Computed values

| Compound | System | Method | Remark | Result |
|---|---|---|---|---|
| Mo–O bond cleavage in MoO2(OH)-OMoO2OH (a cluster model of MoO3) by HF in aqueous solution | extra explicit H2O: 6, etchant: 1 mol/L, path: alternative to lowest found, mechanism: metal binds incoming group first | ωB97M-V/SMD//B3LYP-D4 | this method missed its lab check; the metal has fewer neighbors than in many solids, so may react far more easily than its film; the metal may hold too few waters; ωB97M-V's barriers on metals are below measured ones; forms with a further bridge, which can be much lower, were left out | Gibbs free energy of activation ΔG‡ at 25 °C for the greatest climb from the reactants or any previously reached minimum 55.3 kJ/mol |
| the aqueous oxidation of the Si-Si bond of Si(OH)2-Si on an edge of a ten-atom cage cut from silicon and capped with H, as on a (100) face (a cluster model of silicon) by H2O2 with F⁻ | 3 further explicit waters, etchant at 1 mol/L, its parts already together, multistep oxidation | PBE0-D3(BJ)/SMD//B3LYP-D4 | this method missed its lab check | Gibbs free energy of activation ΔG‡ at 25 °C for the greatest climb from the reactants or any previously reached minimum 63.2 kJ/mol; log10 k (Eyring, per bond, k in s⁻¹, 25 °C, 1 M preassociated etchant) 1.7 |
| Ge-Ge bond cleavage in GeH2(GeH3)-GeH3 (a cluster model of germanium) by OH⁻ in aqueous solution | 2 more waters included explicitly, 1 mol dm⁻³ etchant, proceeds directly with no adduct | ωB97M-V/SMD//B3LYP-D4 | this method missed its lab check; ωB97M-V's barriers for Ge and SiGe are far above those from measured etch rates | Gibbs free energy of activation ΔG‡ at 25 °C for the greatest climb from the reactants or any previously reached minimum 96.9 kJ/mol; lg(k/s⁻¹) per bond from Eyring theory at 25 °C and c(etchant) = 1 mol/L -4.2; per-bond log_10(k_TST/L mol⁻¹ s⁻¹) at 25 °C in the dilute limit -4.2 |
| Si–Si bond of the Si cluster Si(SiH3)3–SiH3 oxidized by aqueous CH3C(O)OOH in the presence of HF | 3 additional explicit solvent waters, etchant standard state 1 mol/L, etchant pieces together from the start, non-lowest alternative, single-step oxidation | PBE0-D3(BJ)/SMD//B3LYP-D4 | this method missed its lab check; a structure keeps a stray imaginary mode | Gibbs free energy of activation ΔG‡ at 25 °C for the greatest climb from the reactants or any previously reached minimum 107.3 kJ/mol |
| the aqueous cleavage of the Ge-O bond of GeH2(SiH3)-OH (a cluster model of SiGe) by water | 3 further explicit waters, in pure water, associative path | r²SCAN-D4/SMD//B3LYP-D4 | this method missed its lab check | Gibbs free energy of activation ΔG‡ at 25 °C for the greatest climb from the reactants or any previously reached minimum 90.7 kJ/mol; base-10 logarithm of the per-bond Eyring rate (s⁻¹) in neat water at 25 °C -3.1 |
| aqueous Hf(OH)3-OHf(OH)3 + F⁻ reaction (Hf–O cleavage, HfO2 cluster model) | extra explicit H2O: 2, etchant: 1 mol/L, path: alternative to lowest found, mechanism: metal binds incoming group first | LC-ωPBE-D3(BJ)/SMD//B3LYP-D4 | this method missed its lab check; the metal has fewer neighbors than in many solids, so may react far more easily than its film; the metal may hold too few waters; ωB97M-V's barriers on metals are below measured ones; forms with a further bridge, which can be much lower, were left out | Gibbs free energy of activation ΔG‡ at 25 °C for the greatest climb from the reactants or any previously reached minimum 55.2 kJ/mol |
| Si–C bond cleavage in the SiC or SiCO cluster model Si(OH)3-CH2SiH3 by HF in aqueous solution | 6 more waters included explicitly, 1 mol dm⁻³ etchant, proceeds dissociatively | ωB97M-V/SMD//B3LYP-D4 | this method missed its lab check | Gibbs free energy of activation ΔG‡ at 25 °C for the greatest climb from the reactants or any previously reached minimum 159.6 kJ/mol; lg(k/s⁻¹) per bond from Eyring theory at 25 °C and c(etchant) = 1 mol/L -15.2; per-bond log_10(k_TST/L mol⁻¹ s⁻¹) at 25 °C in the dilute limit -15.2 |
| Hf-O bond breaking by HF2⁻(aq) in HfO2 modeled as a Hf(OH)3-OHf(OH)3 cluster | plus 4 explicit H2O, etchant conc. 1 M, route beginning with attachment of the incoming group to the metal | ωB97M-V/C-PCM//B3LYP-D4 | this method missed its lab check; the metal has fewer neighbors than in many solids, so may react far more easily than its film; the metal may hold too few waters; ωB97M-V's barriers on metals are below measured ones; forms with a further bridge, which can be much lower, were left out | Gibbs free energy of activation ΔG‡ at 25 °C for the greatest climb from the reactants or any previously reached minimum 49.4 kJ/mol; lg(k/s⁻¹) per bond from Eyring theory at 25 °C and c(etchant) = 1 mol/L 4.1 |
| Si–N bond cleavage in Si(NH2)(OH)2-NH2 (a silicon nitride cluster model) by OH⁻ with N(CH3)4⁺ in aqueous solution | 3 additional explicit water molecules, 1 M preassociated etchant, associative pathway | ωB97M-V/SMD//B3LYP-D4 | this method missed its lab check; ωB97M-V's Si-N barriers are far below those from measured etch rates | Gibbs free energy of activation ΔG‡ at 25 °C for the greatest climb from the reactants or any previously reached minimum 55.3 kJ/mol; log10 k (Eyring, per bond, k in s⁻¹, 25 °C, 1 M preassociated etchant) 3.1 |
| aqueous cleavage of the Si-C bond of Si(OH)-CH2 at a corner of the cage Si4(CH2)6, whose other corners bear H (a cluster model of SiC) by acid hydrolysis with H3O⁺ | with 3 extra explicit water molecules and 1 M etchant, via a direct route with no adduct, other than the lowest route identified | ωB97M-V/SMD//B3LYP-D4 | this method missed its lab check; probably too high, as the hydronium must stay beside the bond | Gibbs free energy of activation ΔG‡ at 25 °C for the greatest climb from the reactants or any previously reached minimum 166.3 kJ/mol |
| aqueous cleavage of the Sn-O bond of Sn(OH)3-OIn(OH)2(H2O) (a cluster model of an oxide of In, Ga, Zn or Sn, such as IGZO or ITO) by water | hydrolytic cleavage in neat water with 3 additional explicit waters | r²SCAN-D4/SMD//B3LYP-D4 | this method missed its lab check; the metal has fewer neighbors than in many solids, so may react far more easily than its film; the metal may hold too few waters; ωB97M-V's barriers on metals are below measured ones; forms with a further bridge, which can be much lower, were left out | Gibbs free energy of activation ΔG‡ at 25 °C for the greatest climb from the reactants or any previously reached minimum 44.9 kJ/mol; base-10 logarithm of the per-bond Eyring rate (s⁻¹) in neat water at 25 °C 4.9 |
| aqueous oxidation of the Si-Sb bond of SiH2(OH)-SbH2 (a cluster model of antimony-doped silicon) by H2O2 with HCl | 3 explicit H2O added, c(etchant) = 1 mol/L, etchant parts already associated, alternative path other than the lowest, multistep oxidation | ωB97M-V/C-PCM//B3LYP-D4 | this method missed its lab check; rough, as a constrained structure stands in for a saddle; probably too high, as this functional overestimates saddles with a long O-O bond | Gibbs free energy of activation ΔG‡ at 25 °C for the greatest climb from the reactants or any previously reached minimum 98.4 kJ/mol |
| aqueous-phase Si–C scission by F⁻ in the SiF3-CH2Si(OH)3 cluster model of SiC or SiCO | associative pathway, 3 additional explicit waters, etchant concentration 1 mol/L | ωB97M-V/SMD//B3LYP-D4 | this method missed its lab check | Gibbs energy of activation at 25 °C taken as the largest increase from the reactants or any preceding minimum on or off the reaction path 121.5 kJ/mol; lg(k/s⁻¹) per bond from Eyring theory at 25 °C and c(etchant) = 1 mol/L -8.5; per-bond log_10(k_TST/L mol⁻¹ s⁻¹) at 25 °C in the dilute limit -4.7 |
| Si-H bond of Si(SiH3)(OH)2-H, a model cluster for silicon, oxidized by aqueous H2O2 in the presence of HCl | 3 additional explicit solvent waters, etchant standard state 1 mol/L, etchant pieces together from the start, non-lowest alternative, single-step oxidation | ωB97M-V/C-PCM//B3LYP-D4 | this method missed its lab check; probably too high, as this functional overestimates saddles with a long O-O bond | Gibbs free energy of activation ΔG‡ at 25 °C for the greatest climb from the reactants or any previously reached minimum 116.8 kJ/mol |
| the aqueous oxidation of the Ge-H bond of GeH3-H by ClO⁻ | 3 further explicit waters, etchant at 1 mol/L, one-step oxidation | r²SCAN-D4/SMD//B3LYP-D4 | this method missed its lab check; B3LYP-D4 and ωB97M-V disagree, so the saddle may be misplaced; only the oxidant's O transfer was searched, and its Cl transfer may be much faster; ωB97M-V's barriers for Ge and SiGe are far above those from measured etch rates | Gibbs free energy of activation ΔG‡ at 25 °C for the greatest climb from the reactants or any previously reached minimum 80.7 kJ/mol; lg(k/s⁻¹) per bond from Eyring theory at 25 °C and c(etchant) = 1 mol/L -1.3 |
| H3PO4-promoted aqueous-phase hydrolysis of the Ge-Si linkage in the GeH(SiH3)(OH)-SiH3 cluster representing SiGe | cluster + 3 explicit waters, 1 mol dm⁻³ etchant, competing non-lowest path, dissociative | PBE0-D3(BJ)/SMD//B3LYP-D4 | this method missed its lab check; ωB97M-V's barriers for Ge and SiGe are far above those from measured etch rates | Gibbs free energy of activation ΔG‡ at 25 °C for the greatest climb from the reactants or any previously reached minimum 181.0 kJ/mol |
| the aqueous oxidation of the Ge-Si bond of GeH(SiH3)(OH)-SiH3 (a cluster model of SiGe) by H2O2 with NH3 | 3 further explicit waters, etchant at 1 mol/L, its parts already together, multistep oxidation | ωB97M-V/C-PCM//B3LYP-D4 | this method missed its lab check; ωB97M-V's barriers for Ge and SiGe are far above those from measured etch rates | Gibbs free energy of activation ΔG‡ at 25 °C for the greatest climb from the reactants or any previously reached minimum 62.7 kJ/mol; log10 k (Eyring, per bond, k in s⁻¹, 25 °C, 1 M preassociated etchant) 1.8 |
| the aqueous cleavage of the Ge-O bond of Ge(OH)3-OH by water | 3 further explicit waters, in pure water, associative path | ωB97M-V/SMD//B3LYP-D4 | this method missed its lab check | Gibbs free energy of activation ΔG‡ at 25 °C for the greatest climb from the reactants or any previously reached minimum 61.6 kJ/mol; base-10 logarithm of the per-bond Eyring rate (s⁻¹) in neat water at 25 °C 2.0 |
| Si-O bond breaking by the H3PO4/H3O⁺ pair in the water-solvated Si(CH3)(OH)2-OSiH3 cluster model of a low-dielectric-constant organosilicate | with 3 additional explicit waters, etchant as a preformed complex at 1 M, direct adduct-free alternative to the lowest pathway located | ωB97M-V/C-PCM//B3LYP-D4 | this method missed its lab check | Gibbs free energy of activation ΔG‡ at 25 °C for the greatest climb from the reactants or any previously reached minimum 93.0 kJ/mol |
| Y-O bond breaking by HF2⁻(aq) in Y2O3 modeled as an Y(OH)F(H2O)-OY(OH)2(H2O) cluster | plus 3 explicit H2O, etchant conc. 1 M, route beginning with attachment of the incoming group to the metal | ωB97M-V/C-PCM//B3LYP-D4 | this method missed its lab check; the metal has fewer neighbors than in many solids, so may react far more easily than its film; the metal may hold too few waters; ωB97M-V's barriers on metals are below measured ones; forms with a further bridge, which can be much lower, were left out | Gibbs free energy of activation ΔG‡ at 25 °C for the greatest climb from the reactants or any previously reached minimum 46.6 kJ/mol; lg(k/s⁻¹) per bond from Eyring theory at 25 °C and c(etchant) = 1 mol/L 4.6 |
| Si-N bond breaking by HF2⁻(aq) in SiCN modeled as a SiF3-NHCH3 cluster | associative pathway, 3 additional explicit waters, etchant concentration 1 mol/L | ωB97M-V/SMD//B3LYP-D4 | this method missed its lab check; ωB97M-V's Si-N barriers are far below those from measured etch rates | Gibbs free energy of activation ΔG‡ at 25 °C for the greatest climb from the reactants or any previously reached minimum 59.8 kJ/mol; lg(k/s⁻¹) per bond from Eyring theory at 25 °C and c(etchant) = 1 mol/L 2.3 |
| In–P bond cleavage in In(OH)2(H2O)-PH2 (a cluster model of InP) by H2SO4 in aqueous solution | route starting with metal binding of the new group, in 1 M pre-associated etchant with 3 extra explicit solvent waters | ωB97M-V/C-PCM//B3LYP-D4 | this method missed its lab check; the metal has fewer neighbors than in many solids, so may react far more easily than its film; the metal may hold too few waters; ωB97M-V's barriers on metals are below measured ones | Gibbs energy of activation at 25 °C taken as the largest increase from the reactants or any preceding minimum on or off the reaction path 97.5 kJ/mol; log10 k (Eyring, per bond, k in s⁻¹, 25 °C, 1 M preassociated etchant) -4.3 |
| the aqueous cleavage of the Si-O bond of Si(OSiH3)(OH)2-OH (a cluster model of SiO2) by HF with HCl | 3 further explicit waters, etchant at 1 mol/L, its parts already together, an alternative to the lowest path found, associative path | PBE0-D3(BJ)/SMD//B3LYP-D4 | this method missed its lab check | Gibbs free energy of activation ΔG‡ at 25 °C for the greatest climb from the reactants or any previously reached minimum 60.7 kJ/mol |
| In–P bond cleavage in In(OH)2(H2O)-PH2 (a cluster model of InP) by HF in aqueous solution | 1 supplementary explicit water, [etchant] 1 mol/L, the new group coordinating to the metal as the first step | ωB97M-V/SMD//B3LYP-D4 | this method missed its lab check; the metal has fewer neighbors than in many solids, so may react far more easily than its film; the metal may hold too few waters; ωB97M-V's barriers on metals are below measured ones | Gibbs energy of activation at 25 °C taken as the largest increase from the reactants or any preceding minimum on or off the reaction path 95.7 kJ/mol; lg(k/s⁻¹) per bond from Eyring theory at 25 °C and c(etchant) = 1 mol/L -4.0 |